With DFT-HSE06, we obtain for silver bismuth oxide (AgBiO2) (space group #11) a theoretical least direct gap of 2.79 eV, a theoretical band gap with spin-orbit coupling of 2.40 eV and a theoretical least direct gap with spin-orbit coupling of 2.62 eV.
Calculations on LaCoIn2Te (space group P4/mmm) with r2SCAN+rVV10 yield a volume of 25.2 Å³ per atom.